PBEsol on HSE06 geometries predicts that a hydrogen interstitial adjacent to a lanthanum substitutional on hafnium (H<sub>i</sub>–La<sub>Hf</sub>) in o-hafnium oxide [No. 29] (charge -1, spin 1/2, about C1 symmetry, nucleus: Hf with 7 O at 2.02 to 2.26 Å, 4.28 Å from the atom with the most spin) (remark: this charge is never the stable one; the electron may be partly the host's own) has an integrated spin magnetization in the atom's Voronoi volume of 0.008 electrons.
r2SCAN on HSE06 geometries gives a fluorine interstitial adjacent to a phosphorus substitutional on silicon (F<sub>i</sub>–P<sub>Si</sub>) in 4H-silicon carbide [No. 186] (4H polytype, charge +1, spin 1/2, on the quasi-cubic site of Si, about C1 symmetry, nucleus: C with 1 P at 1.77 Å, 2 Si at 1.83 to 1.90 Å and 1 F at 2.02 Å, with the most spin) (remark: this charge is never the stable one) an integrated spin magnetization in the atom's Voronoi volume of 0.679 electrons.